Simulation summary

We ran r²SCAN on Ti2Re (P-3m1) and found that its density ρ is 10.01 g/cm³, its energy above the lowest-energy combination of other phases is 4 meV/atom, its cohesive energy E_c is 5.98 eV per atom and its Fermi-level density of states is 0.85 per eV per atom. We ran r²SCAN+rVV10 on La2HfTe4S (Pbam) and found that its density ρ is 7.06 g/cm³, its energy above the lowest-energy combination of other phases is 39 meV/atom, its cohesive energy E_c is 5.19 eV per atom and its Fermi-level density of states is 0.04 per eV per atom. When CsLi11TaSb3S16 (P-1) is calculated with r²SCAN+rVV10, the density ρ is 2.81 g/cm³ and the cohesive energy E_c is 3.71 eV per atom. When CdI2-type hafnium ditelluride is calculated with r²SCAN+D4, the density ρ is 7.62 g/cm³, the energy above the lowest-energy combination of other phases is -133 meV/atom and the Fermi-level density of states is 0.10 per eV per atom. When Ba4Sr12LaAsS16 (I4/m) is calculated with r²SCAN+rVV10, the density ρ is 3.96 g/cm³, the energy above the lowest-energy combination of other phases is 28 meV/atom and the cohesive energy E_c is 5.02 eV per atom. When SrThPt4 (F-43m) is calculated with r²SCAN, the density ρ is 15.46 g/cm³, the energy above the lowest-energy combination of other phases is 110 meV/atom, the cohesive energy E_c is 6.10 eV per atom and the Fermi-level density of states is 0.22 per eV per atom. We ran r²SCAN on CaThSb2 (P4/mmm) and found that its density ρ is 6.55 g/cm³, its cohesive energy E_c is 4.45 eV per atom and its Fermi-level density of states is 0.191 per eV per atom. We ran r²SCAN on RuIr2B2 (P63/mmc) and found that its density ρ is 15.07 g/cm³, its energy above the lowest-energy combination of other phases is 52 meV/atom, its cohesive energy E_c is 6.81 eV per atom and its Fermi-level density of states is 0.57 per eV per atom. We ran r²SCAN on barium tellurate (Pbcn) and found that its density ρ is 5.29 g/cm³, its energy above the lowest-energy combination of other phases is -44 meV/atom and its cohesive energy E_c is 4.56 eV per atom. When ScGeAsO6 (P312) is calculated with r²SCAN+rVV10, the density ρ is 5.22 g/cm³, the energy above the lowest-energy combination of other phases is 15 meV/atom and the cohesive energy E_c is 5.47 eV per atom. When LiLu2CuSe4 (P2_1/c) is calculated with r²SCAN, the density ρ is 6.66 g/cm³, the energy above the lowest-energy combination of other phases is 42 meV/atom and the cohesive energy E_c is 4.63 eV per atom. When Bi2In3O8 (C2/m) is calculated with r²SCAN, the density ρ is 7.81 g/cm³, the energy above the lowest-energy combination of other phases is 101 meV/atom, the cohesive energy E_c is 4.13 eV per atom and the Fermi-level density of states is 0.33 per eV per atom. We ran r²SCAN+U on MnAu2TeO6 (C2) and found that its density ρ is 7.94 g/cm³ and its energy above the lowest-energy combination of other phases is 42 meV/atom. We ran r²SCAN on CsPd15B2S2 (C2) and found that its density ρ is 8.60 g/cm³, its energy above the lowest-energy combination of other phases is 75 meV/atom, its cohesive energy E_c is 4.29 eV per atom and its Fermi-level density of states is 0.76 per eV per atom. We ran r²SCAN on SrAl2Te4 (I422) and found that its density ρ is 4.57 g/cm³, its energy above the lowest-energy combination of other phases is 13 meV/atom and its cohesive energy E_c is 3.58 eV per atom. We ran r²SCAN on InTa6Si6N15 (P-62m) and found that its density ρ is 7.72 g/cm³, its energy above the lowest-energy combination of other phases is 93 meV/atom, its cohesive energy E_c is 6.52 eV per atom and its Fermi-level density of states is 0.19 per eV per atom.